Computed values

Y2NiCuC (P4/mmm) by r2SCAN meta-GGA → calculated band gap 0.0 eV
LuNi2Be3 (P6/mmm) by r2SCAN meta-GGA → interband ε2 (0.5 eV) 106, interband ε2 (0.75 eV) 37, interband ε2 (1 eV) 36, interband ε2 (1.25 eV) 19, interband ε2 (1.5 eV) 11, interband ε2 (2 eV) 11
CaSc2Pd3 (P4/mmm) by r2SCAN meta-GGA → resistivity times mean free path along worst axis 11.3 ×10⁻¹⁶ Ω m²
La3MgGaSe7 (P63) by r²SCAN+rVV10 → mean Bader charge (La) 1.87 e, mean Bader charge (Mg) 1.67 e, mean Bader charge (Ga) 1.08 e, mean Bader charge (Se) -1.19 e